DFT results

Within rVV10, In5N2PAs2 [R3m] (+2.4% isotropic strain within the (0001) plane) is found to have a DOS within ~0.2 eV of E_F of 0.091 states/eV per atom. Ti4V2CN [P-3m1] was studied in DFT-PBEsol, where its DOS within ~0.2 eV of E_F equals 1.135 states/eV per atom. Within DFT-HSE06, RbSrMgIn [F-43m] is found to have a DOS within ~0.2 eV of E_F of 0.804 states/eV per atom and a ⟨v_F⟩ of 5.135 10⁵ m/s. Within WC, Nb2Al3 [Fdd2] is found to have a DOS within ~0.2 eV of E_F of 0.591 states/eV per atom. Within DFT-HSE06, Sr2ZnGa3 [Pmm2] is found to have a DOS within ~0.2 eV of E_F of 0.435 states/eV per atom. Cu2AgZn [P4/mmm] was studied in WC, where its DOS within ~0.2 eV of E_F equals 0.290 states/eV per atom. Within DFT-PBEsol, Mg2Ti3Ag [P4/mmm] (remark: doubtful: it relaxed to a cell whose proportions differ from the given one's by over 8%) is found to have a DOS within ~0.2 eV of E_F of 1.104 states/eV per atom, a DOS spin polarization near E_F of 0.21 %, an elastic constant C11 of 77.15 GPa, an elastic constant C12 of 94.85 GPa, an elastic constant C13 of 75.61 GPa and an elastic constant C33 of 88.91 GPa. 1T-TaSe2 [P-3m1] was studied in BEEF-vdW, where its DOS within ~0.2 eV of E_F equals 0.558 states/eV per atom and its ⟨v_F⟩ equals 4.797 10⁵ m/s.